compound	symmetry	system	theory	density of states within about 0.2 eV of the Fermi energy [states/eV per atom]
Pt5Ag4	I4/mmm	(100) surface, 8.5 Å film	DFT (PBEsol)	1.012